When Mg on Al's site next to Zr on Al's site in wurtzite AlN [P63mc] (charge +1, spin 1/2, about Cs symmetry, nucleus: Al with 4 N at 1.87 to 1.91 Å, 1.91 Å from the atom with the most spin, mean of 2 alike) is calculated with PBEsol on HSE06 geometries (remark: the isotropic part lacks core polarization), the isotropic hyperfine parameter a for ²⁷Al is -16.0 MHz and the ²⁷Al anisotropic hyperfine constant b (A∥ = a + 2b) is 0.51 MHz.
When a F–N defect pair (F_O–N_O) in theta-Al2O3 (charge -1, spin 1/2, on the O site with 3 Al at a mean 1.83 Å and the O site with 4 Al at a mean 1.93 Å, about C1 symmetry, nucleus: Al with 6 O at 1.78 to 2.04 Å, 3.23 Å from the atom with the most spin) is calculated with r²SCAN on HSE06 geometries (remark: this charge is never the stable one; the isotropic part lacks core polarization), the isotropic hyperfine parameter a for ²⁷Al is 84.0 MHz and the ²⁷Al anisotropic hyperfine constant b (A∥ = a + 2b) is 2.71 MHz.